First-principles data

We ran LAK on r2SCAN geometries on an H atom (neighbours Zn at 1.69 Å (which has 3 O), Zn at 1.81 Å (4 O); nearest O at 2.65 and 2.85 Å) at interstitial H (charge -1; as H on metal; nearest metals Zn at 1.7 Å, Zn at 1.8 Å, In at 3.1 Å, In at 3.4 Å and Zn at 3.7 Å) in amorphous InGaZnO4 of low density (5.24 g/cm³) (remark: such values missed their lab check, which had only other elements; a learned potential made the glass; the structure isn't a minimum in HSE06; usually not the lowest form at this charge; includes a lasting rearrangement of the glass) and found that its ²H quadrupole coupling constant C_Q is 0.066 MHz and its quadrupolar asymmetry is 0.10.